Simulation summary

intermetallic ScZrIrAg (space group No. 216), (110) face, 7.0 Å film by DFT (PBEsol) -> work function 3.91 eV
Ta5Pd (space group P4/mmm), (110) surface, 9.3 Å film by DFT-LDA -> work function 4.43 eV
intermetallic CaCu$_{2}$Al$_{2}$ (space group No. 139), (100) face, 6.2 Å film by DFT (PBEsol) -> work function 3.75 eV
MoReS3Te (space group Pm), sheet, 1 layer by rVV10 (remark: doubtful) -> work function 4.07 eV
intermetallic Nb$_{8}$Au (space group No. 139), (100) face, 14.5 Å film by r²SCAN+SOC -> work function 3.78 eV
intermetallic Sr$_{3}$In$_{4}$Ga$_{2}$ (space group No. 12), (010) face, 9.7 Å film by DFT (PBEsol) -> work function 3.66 eV
Ta5Te2 (space group I4/mmm), sheet, 2 layers by rev-vdW-DF2 -> work function 3.81 eV
Rh6CuAl5 (space group Cmmm), (010) surface, 18.8 Å film by SOGGA -> work function 4.88 eV